DFT results

Li₁₃CuZr₇N₁₄ [P3] | r2SCAN | net spin moment 0.0 μB per atom
Ta₉W [Cmmm] | r2SCAN+rVV10 | net spin moment 0.0 μB per atom